{"formula": "amorphous 1:3:2 indium-gallium-zinc oxide", "case": "Zn atom (bonded to 5 O and 1 H; to 6 O without the defect; 1.87 Å from the defect) at an O vacancy with one H 3.9 Å away (charge -1; as H on metal; the missing O was bonded to 1 Ga and 3 Zn; the metals nearest to the vacant site are Ga at 1.6 Å, Zn at 1.6 Å, Ga at 2.0 Å, Ga at 3.2 Å and Ga at 3.3 Å)", "xc": "LAK on r2SCAN geometries", "remark": "such values missed their lab check; a learned potential made the glass; it may ionize in a larger cell; metals trap two of the electrons, and in HSE06 such forms are almost never as stable as charge +1", "⁶⁷Zn NMR quadrupolar coupling parameter C_Q [MHz]": 10.5}